{"compound": "NbV2Mo3", "space_group": "C2/m", "method": "r2SCAN", "mean distance from the Mo site to its 12 nearest neighbours [Å]": 2.839}
{"compound": "monoclinic Al6WMoTi4", "space_group": "C2/m, no. 12", "method": "r2SCAN", "mean distance from the Mo site to its 12 nearest neighbours [Å]": 2.794}